First-principles data

We ran r²SCAN on Al₄Co₄NbTaTi₂ (Cm) and found that its computed energy band gap is 0.0 eV.
We ran HSE on Bi₃SbTe₆ (R-3m) (R-3m chemical order, 17% hetero-pairs) and found that its computed energy band gap is 0.7 eV.
When CSe (Pnma) is calculated with rev-vdW-DF2, the computed energy band gap is 2.0 eV.
We ran HLE17 on AlCu₂Ca (P6₃/mmc) and found that its computed energy band gap is 0.0 eV.
When Cd₅S₃SeTe (R3m) (8 GPa) is calculated with HSE, the computed energy band gap is 0.0 eV.
We ran r2SCAN+rVV10 on Ni₃VHf₂ (R-3m) and found that its computed energy band gap is 0.0 eV.
We ran PBEsol+DMFT on beta-Cr2N (P-31m) (-2.4% uniaxial strain along [0001]) and found that its computed energy band gap is 0.0 eV. As measured, unstrained Cr2N (P-31m) has a band gap of 0 eV (metallic, no gap).
We ran LDA+U on MnCl3 (R-3) and found that its computed energy band gap is 0.0 eV.
When alpha-CW2 (P-3m1) is calculated with HSE, the computed energy band gap is 0.0 eV. In the lab, CW2 (hexagonal) shows a band gap of 0 eV (a metal, no gap).
When C6H22N2O6P2 (P21/c) is calculated with PBE0, the computed energy band gap is 9.0 eV.
We ran r2SCAN+rVV10 on Hf2BiAs (R-3m) and found that its computed energy band gap is 0.0 eV.
We ran HSE03 on Bi₂NiMn₆ (P-62m) and found that its computed energy band gap is 0.0 eV.